Computed values

Calculations on rhombohedral Sc<sub>2</sub>Bi<sub>3</sub>Sb<sub>3</sub>S<sub>12</sub> [R3, rhombohedral] with GGA-PBEsol yield an effective mass of electrons of 0.62 m_e.
Calculations on KNaTl2O2 [Cm] with r²SCAN+D3(BJ)-ATM yield an effective mass of electrons of 0.40 m_e.
With r²SCAN, we obtain for CsTlO2 [R-3m] an effective mass of electrons of 0.32 m_e.
With HISS+SOC, we obtain for tetragonal Cs<sub>3</sub>AuI<sub>2</sub> [I4/mmm, tetragonal] an effective mass of electrons of 0.55 m_e.
Calculations on Y4Se3S3 [Pmc21] with GGA-PBEsol yield an effective mass of electrons of 0.36 m_e.
With DFT-LDA, we obtain for rhombohedral SrMg<sub>2</sub>P<sub>2</sub>O<sub>8</sub> [R-3, rhombohedral] an effective mass of electrons of 0.44 m_e.
Calculations on orthorhombic CuHg<sub>2</sub>BSe<sub>2</sub>S<sub>2</sub> [Pmn2<sub>1</sub>, orthorhombic] with r²SCAN yield an effective mass of electrons of 0.08 m_e.
Calculations on monoclinic arsenic sulfoiodide [P2<sub>1</sub>/m, monoclinic] with PBEsol+D3(BJ) yield an effective mass of electrons of 0.21 m_e.
With GGA-PBEsol, we obtain for tetragonal KBSiS<sub>4</sub> [I-4, tetragonal] an effective mass of electrons of 0.80 m_e.
Calculations on monoclinic InBiSe [P2<sub>1</sub>/m, monoclinic] with r²SCAN+D3(BJ) yield an effective mass of electrons of 0.14 m_e.
With GGA-PBEsol, we obtain for triclinic Mg<sub>2</sub>Zn<sub>3</sub>CdSe<sub>4</sub>Te<sub>2</sub> [P1, triclinic] an effective mass of electrons of 0.11 m_e.
With GGA-PBEsol, we obtain for monoclinic HgSb<sub>2</sub>Se<sub>2</sub>Cl<sub>2</sub> [C2/m, monoclinic] an effective mass of electrons of 0.15 m_e.
With r²SCAN+D3(BJ)-ATM, we obtain for La2SeSO6Cl2 [#6] (remark: doubtful) an effective mass of electrons of 3.19 m_e.
Calculations on RbK2I3 [#164] with GGA-PBEsol yield an effective mass of electrons of 0.32 m_e.
Calculations on Na2RaSiS4 [I-42m] with GGA-PBEsol yield an effective mass of electrons of 0.48 m_e.
Calculations on trigonal Cd<sub>3</sub>Zn<sub>3</sub>S<sub>5</sub>Se [P3m1, trigonal] with DFT-LDA yield an effective mass of electrons of 0.11 m_e.